Al2Te5 (space group Cmc21) / rVV10 / lowest optical phonon frequency at Γ (imaginary shown as negative) 19.04 cm-1
InGa₂N₃ (indium gallium nitride) (space group I4̄m2), +3% uniaxial strain along [001] / HSE06 / theoretical Eg 1.70 eV